PBE+D3(BJ) run on Bi2ZnS4 in I-42d finished: calculated band gap = 1.28 eV
LDA run on V2Cl3Br3, isolated sheet finished: largest spin moment on one atom = 2.215 μB
HSE06@PBE run on zinc oxide(100) surface in P4_2/mnm, 5.5 Å film finished: calculated band gap = 3.23 eV; vs measured: bulk ZnO (P63mc): band gap = 3.37 eV (300 K)
PBEsol run on Co in Fd-3m, (001) surface, 4.3 Å film finished: density of states within about 0.2 eV of the Fermi level = 1.365 states/eV per atom, spin polarisation near the Fermi level = -74.95 %, largest spin moment on one atom = 1.804 μB
LDA run on WSTe in R3m, isolated sheet, 1 layer finished: energy of formation = -0.47 eV/atom
SCAN run on Y2Sc2AlPN4(010) surface in Imm2, 4.5 Å film finished: calculated band gap = 0.00 eV
revPBE+D3(BJ) run on Sn4GeC3 in P-43m finished: calculated gap between filled and empty levels = 0.000 eV
HSE06 run on LaScSi2O7 in C2, N substituting for O (site 3 of 4), 14.3% N (remark: doubtful) finished: calculated widest gap near the Fermi level = 2.755 eV
PBE run on Zr2Co2BiSb in P-4m2 (remark: doubtful) finished: mean electronic relative permittivity = 19.68, long-wavelength refractive index (mean over directions) = 4.436
PBE run on MgZn4S5 in R3m finished: energy of formation = -0.92 eV/atom
LDA run on MnFeCo2 in P4mm (remark: doubtful) finished: density of states within about 0.2 eV of the Fermi level = 1.687 states/eV per atom, mean Fermi velocity = 2.478 10⁵ m/s, spin polarisation near the Fermi level = -6.00 %, largest spin moment on one atom = 1.131 μB
r2SCAN run on cubic zinc indium sulfide finished: energy of formation = -0.83 eV/atom
PBEsol run on Mg5Zn2O7 in C2/m, (001) surface, 13.2 Å film finished: ionization energy = 4.53 eV
HSE06@PBE run on PbSi5C6(10-10) surface in P31m, 14.4 Å film finished: calculated band gap = 2.39 eV
r²SCAN+rVV10 run on Ta3Mo2(010) surface in Fmmm, 6.9 Å film finished: work function = 4.91 eV
PBE run on rock-salt TiN in Fm-3m, (001) surface, 6.4 Å film finished: mean distance to the nearest neighbour = 2.061 Å, distance between the film's outermost nuclei = 4.387 Å, shortest distance between two atoms = 1.992 Å